transition-state theory on r²SCAN+rVV10 run on pristine Ru(0001), reaction Ru(tmm)(CO)3 → Ru(tmm)(CO)3* (between the inhibitors; Ru(tmm)(CO)3 = tricarbonyl(trimethylenemethane)ruthenium) at a full inhibitor layer of butylamine (bound by BuNH2 → C4H10N* + ½ H2; 2.5 per nm²), 1.57 nm² slab cell, gas phase at 10 Pa (remark: not checked against measurements; from a constrained structure, not a true saddle; the inhibitors move aside, over an unknown barrier; the top may be a constrained point on the way into the layer; with estimated vibrations) finished: lg(r_net / s⁻¹) per site, competing pathways excluded, T = 150 °C = -4.2, lg(r_net / s⁻¹) per site, competing pathways excluded, T = 250 °C = -3.6, lg(r_net / s⁻¹) per site, competing pathways excluded, T = 350 °C = -3.1
HSE06 ΔSCF on r²SCAN geometries run on amorphous InGaZnO4 (cooled at 3 K/ps), hydroxyl's O at interstitial H (charge -1; with two electrons trapped on metals) (remark: a learned potential made the glass; some sites may ionize in a larger cell; some sites aren't minima in HSE06; most sites include a lasting rearrangement of the glass; most sites are probably less stable than at charge +1) finished: O 1s XPS BE shift variability between sites (1 SD, n = 28) = 0.58 eV
B2GP-PLYP-D3(BJ)//ωB97X-D3(BJ) run on the gas-phase dissociative ionization e⁻ + GaCl3(thf) → GaCl3 + THF⁺ + 2 e⁻, thf: tetrahydrofuran (remark: not checked against measurements) finished: 0 K thermochemical limit for the reaction = 10.63 eV
rev-vdW-DF2//r²SCAN+rVV10 run on pristine Cu(111), reaction BuSH → SBu* + H* (by S-H scission; BuSH = butanethiol), 0.88 nm² supercell (remark: r2SCAN+rVV10 missed its lab check on barriers) finished: activation barrier from the adsorbed state = 0.47 eV, ΔE_TS (vs. separated reactants) = -0.43 eV
a mean-field microkinetic model on rev-vdW-DF2 (worse than guessing on published processes) run on thermal ALD of RuSi on Ru/Si-terminated CsCl-type RuSi(110) from Ru(chd)(CO)3, then SiCl4, then H2, doses: 10 Pa for 2 s then 100 Pa for 10 s then 100 Pa for 10 s, with 5 s purges, chd: 1,3-cyclohexadiene (remark: this model missed its lab check; growth from the precursor alone may be false; the model has no sink for the precursor's carbon, so any that stays limits growth; some by-products' volatility is assumed; rests on which adsorbates are assumed to crowd each other; the precursor may go on decomposing, so the real window may end far lower; the film may be impure) finished: ALD window lower temperature limit, 50–400 °C scan = 400 °C
PBEsol on rescaled r²SCAN geometries (VASP) run on elemental silicon (Si) (#227), substitutional Hf on the Si site at the (111) intrinsic stacking fault, net charge 0, measured from its energy on the bulk site (remark: not checked against measurements; a lower structure may be missing) finished: site energy ΔE in a hexagonal (ABA) stacking environment, 0.4 Å from the central plane of the planar defect = -0.696 eV, site energy ΔE in a hexagonal (ABA) stacking environment, 2.8 Å from the central plane of the planar defect = -0.070 eV, segregation energy in a cubic-stacked layer 3.6 Å from the fault centre = -0.711 eV
optB88-vdW//rev-vdW-DF2 run on the reaction SiF4* → SiF3* + F* on Si-terminated tetragonal MoSi2(112) precovered with 14.5 F per nm², 1.24 nm² cell (remark: not checked against measurements; the surface itself rearranges; the layer rearranges into a lower form than its reference; the layer rearranges into a higher form than its reference, and a lower one may exist; an adsorbed state may be short-lived; the layer has a lower arrangement that the search missed; may include a further rebuilding of the surface) finished: reaction energy with each species adsorbed separately = 1.02 eV
r²SCAN+rVV10 run on a free-standing (110) film of 8 cation layers cut from monoclinic (P21/c) ZrO2, with 3 HCl taken up on each face per 39 Å² cell (remark: the same calculation in HSE06 missed its lab check; sensitive to the arrangement of H; the k-mesh can miss a band edge) finished: ionization energy from the bulk VBM averaged over both surfaces = 8.84 eV
rev-vdW-DF2//r²SCAN+rVV10 run on CCl4 adsorbate on a hydroxylated α-Al2O3(0001) surface with a bridging OH coverage of 15.3 per nm², non-dissociative adsorption, θ = 0.73 nm⁻² (remark: not checked against measurements) finished: adsorption energy, negative when adsorption is favourable = -0.37 eV
r²SCAN + T-matrix and Boltzmann transport run on gallium monophosphide (GaP), H replacing P, off-centre H configuration, q = +2, n_def = 1 × 10^20 cm^-3, phonon–electron scattering omitted (remark: this method missed its lab check on dopants that give free carriers; the defect's scattering is probably a little low; rough, as an atom is too loosely held to be harmonic) finished: lattice thermal conductivity κ_L at 200 K = 33.0 W/(m K), lattice thermal conductivity κ_L at 400 K = 19.6 W/(m K), lattice thermal conductivity κ_L at 600 K = 14.5 W/(m K)
DD-PBE0 run on F interstitial in amorphous In-Ga-Zn-O (In:Ga:Zn = 5:1:6), E_F at the CBM, referenced to ½F2 (remark: a learned potential made the glass; not checked against measurements) finished: standard deviation of the formation energy over sites, charge state -1 = 0.27 eV
HSE06 on r²SCAN geometries run on amorphous multicomponent oxide with In, Ga and Zn cations in a mole ratio of 3:1:1, O atom (bonded to 4 In; 3.93 Å from the defect) at an O vacancy (charge 0; the missing O was bonded to 3 In; nearest metals In at 1.7 Å, In at 1.8 Å, In at 2.2 Å, In at 3.2 Å and Ga at 3.6 Å) (remark: such values missed their lab check; a learned potential made the glass) finished: nuclear quadrupole coupling constant C_Q of ¹⁷O = 2.63 MHz